| Compound | Case | Theory | Remark | Transition level above valence band of bixbyite In2O3 (+2/+1) [eV] | Transition level above valence band of bixbyite In2O3 (+1/0) [eV] |
|---|---|---|---|---|---|
| O vacancy near the interface between amorphous Al2O3 and bixbyite In2O3(001), Al2O3 on top | 0.0 Å into the bixbyite In2O3 from interface 1, at a site bonded to 1 Al + 2 In | TASK | one site in one model; a metastable level in HSE06; not converged with the cell's size; the same calculation in HSE06 missed its lab check | 2.03 | 1.30 |